[r2SCAN+rVV10 with HSE06 band edges] SnTe (#62), Sn-on-Te antisite defect (Sn_Te): no. of unpaired electrons for defect charge 0 = 0.00, no. of unpaired electrons for defect charge -1 = 1, no. of unpaired electrons for defect charge -2 = 0.00
[r2SCAN with HSE06 band edges] BaMo3O10 (P21/c), Mo vacancy, site 4e at 0.28 0.14 0.6: no. of unpaired electrons for defect charge +2 = 0.00, no. of unpaired electrons for defect charge +1 = 1, no. of unpaired electrons for defect charge 0 = 0.00, no. of unpaired electrons for defect charge -2 = 2, no. of unpaired electrons for defect charge -3 = 1, no. of unpaired electrons for defect charge -4 = 0.00
[r2SCAN with HSE06 band edges] PdNa2O2 (#71), Ca atom occupying a Na lattice site (Ca_Na) (remark: further charges may be stable): no. of unpaired electrons for defect charge +1 = 0.00, no. of unpaired electrons for defect charge 0 = 1
[r2SCAN with HSE06 band edges] brannerite-type V2MgO6, Li atom occupying a Mg lattice site (Li_Mg): no. of unpaired electrons for defect charge +3 = 0.00, no. of unpaired electrons for defect charge +2 = 1, no. of unpaired electrons for defect charge +1 = 0.00, no. of unpaired electrons for defect charge -1 = 0.00
[r2SCAN with HSE06 band edges] RbBS3 (#14), B vacancy (V_B) (remark: further charges may be stable): no. of unpaired electrons for defect charge +1 = 0.00, no. of unpaired electrons for defect charge 0 = 1, no. of unpaired electrons for defect charge -1 = 0.00, no. of unpaired electrons for defect charge -2 = 1, no. of unpaired electrons for defect charge -3 = 0.00
[r2SCAN with HSE06 band edges] ordered Mg0.75Zn0.25O (#65), Li atom occupying a Mg lattice site (Li_Mg), Wyckoff site 2a, x = 0, y = 0, z = 0 (remark: further charges may be stable): no. of unpaired electrons for defect charge 0 = 1, no. of unpaired electrons for defect charge -1 = 0.00
[r2SCAN with HSE06 band edges] K4B10O19H4 (#15), interstitial B (B_i) (remark: further charges may be stable): no. of unpaired electrons for defect charge +3 = 0.00, no. of unpaired electrons for defect charge +2 = 1, no. of unpaired electrons for defect charge +1 = 0.00, no. of unpaired electrons for defect charge 0 = 1, no. of unpaired electrons for defect charge -1 = 0.00, no. of unpaired electrons for defect charge -3 = 0.00
[r2SCAN+rVV10 with HSE06 band edges] AgVO3·H2O (Pnma), H vacancy (remark: further charges may be stable): no. of unpaired electrons for defect charge 0 = 1, no. of unpaired electrons for defect charge -1 = 0.00
[r2SCAN with HSE06 band edges] Pb4O8BP (#14), P vacancy (V_P): no. of unpaired electrons for defect charge +2 = 1, no. of unpaired electrons for defect charge +1 = 0.00, no. of unpaired electrons for defect charge 0 = 1, no. of unpaired electrons for defect charge -1 = 0.00, no. of unpaired electrons for defect charge -4 = 1, no. of unpaired electrons for defect charge -5 = 0.00
[r2SCAN with HSE06 band edges] InSc3S6 (#146), interstitial Sc (Sc_i) (remark: further charges may be stable): no. of unpaired electrons for defect charge +3 = 0.00, no. of unpaired electrons for defect charge +2 = 1, no. of unpaired electrons for defect charge +1 = 0.00
[r2SCAN with HSE06 band edges] ordered In1.5Ga0.5O3 (#206), Co atom occupying a Ga lattice site (Co_Ga): no. of unpaired electrons for defect charge +2 = 2, no. of unpaired electrons for defect charge +1 = 1, no. of unpaired electrons for defect charge 0 = 0.00, no. of unpaired electrons for defect charge -1 = 3
[r2SCAN with HSE06 band edges] Ga2MgO4 (#91), interstitial O (O_i) (remark: further charges may be stable): no. of unpaired electrons for defect charge +1 = 1, no. of unpaired electrons for defect charge 0 = 0.00, no. of unpaired electrons for defect charge -1 = 1, no. of unpaired electrons for defect charge -2 = 0.00